Calculated properties

near-interfacial V_O defect with one N atom added, a-SiO2 on a-InGaZnO4, 2.2 Å from interface 1 on the amorphous InGaZnO4 side
functional: TASK
remark: one site in one model; the glass itself may hold the carrier; the passivant doesn't stay bonded at the defect; includes a wider rearrangement of the stack; an unsure charge correction; the same calculation in HSE06 missed its lab check
defect level (+5/+2) above EV of a-InGaZnO4: 0.69 eV

near-interfacial V_O defect with one N atom added, a-Al2O3 on a-InGaZnO4, 5.1 Å from interface 2 on the amorphous Al2O3 side
functional: HSE
remark: one site in one model; the defect moves or rebonds away from this site; a nearby site is lower; a lower state of another sort isn't counted; includes a wider rearrangement of the stack; an unsure charge correction; this method missed its lab check
defect level (+5/+4) above EV of a-InGaZnO4: 1.36 eV
defect level (+4/0) above EV of a-InGaZnO4: 2.31 eV

interstitial O near the interface of amorphous HfO2 on amorphous InGaZnO4, 1.6 Å into the amorphous InGaZnO4 from interface 1, bonded to 1 In + 1 O + 1 Zn at charge 0, bonded to 1 Hf + 1 In + 1 Zn at charge -2
functional: r²SCAN
remark: one site in one model; a metastable level in HSE06; the glass itself may hold the carrier; includes a wider rearrangement of the stack; not converged with the cell's size; the same calculation in HSE06 missed its lab check
defect level (-1/-2) above EV of a-InGaZnO4: 0.62 eV